At the PET-OMat-S (machine-learned potential) level, the (100) facet of Co2NiAgAl4 (Cmmm, No. 65) (6.0 Å film) shows a γ_surf of 1.64 J/m².
According to DFT (PBEsol), a neutral Al vacancy (next to 4 Cu and 4 Ni) in Ni3CuAl4 (Pmmm) (32-atom cell, from the pure elements) has an E_f of 1.88 eV.
At the HISS+SOC level, an isolated sheet of Ge3S2I2 (C2/m, No. 12) (2 layers) shows a calculated lowest direct bandgap of 1.792 eV.
According to SevenNet-l3i5+D3(BJ) (machine-learned potential), SrMg2I6 (C2/m, No. 12) has a lowest optical phonon frequency at Γ (imaginary shown as negative) of 26.50 cm^-1.
At the HSE06 hybrid DFT level, a (010)-oriented slab of TiTaO4 (about 11 Å thick (on the ordered crystal's own axes), with Se for the outermost O) shows a largest local magnetic moment (spin contribution) of 0.727 Bohr magnetons.
At the r2SCAN meta-GGA level, the (110) facet of KNa4I5 (I4/mmm, No. 139) (9.8 Å film) shows an E_vac − E_CBM of 1.62 eV.
According to PET-OMAD-S (machine-learned potential), the (001) surface of RbSnCl3 (P21/m) (7.8 Å film) has a γ_surf of 0.06 J/m².
At the rev-vdW-DF2 level, a neutral Ta vacancy in Ta2WMoSe8 (P-6m2, No. 187) (36-atom cell) shows a density of states within about 0.4 eV of the Fermi energy of 0.369 states/eV per atom.
According to r2SCAN+rVV10, Au substituting for In in L12 Pt3In (Pm-3m) (1 in 8) has a ΔE_sub of 2.29 eV.
According to DFT (PBEsol), Au incorporated on the Zn sublattice in Mg2HgZnS4 (I-42m, No. 121) (1 in 5) has a total magnetization of the cell of 1 Bohr magnetons and a largest local magnetic moment (spin contribution) of 0.240 Bohr magnetons.
At the DFT (PBEsol) level, the (110) surface of Fe4NiAl5 (P4/mmm) (4.0 Å film) shows an average nearest-neighbor distance ⟨dNN⟩ of 2.477 Å, a height difference between the highest and lowest nuclei in the film of 2.965 Å and a minimum interatomic distance of 2.443 Å.
According to r2SCAN+rVV10, Ir incorporated on the Ti sublattice in 1T-TiTe2 (1 in 9) has a ΔE_sub of 2.04 eV.